Computed values

- Ca3Ga2O6(101) surface [No. 139], t_film = 11.1 Å: HSE12 computed band gap 3.86 eV
- Pt2PdGe4 [No. 166]: HSE computed band gap 0.00 eV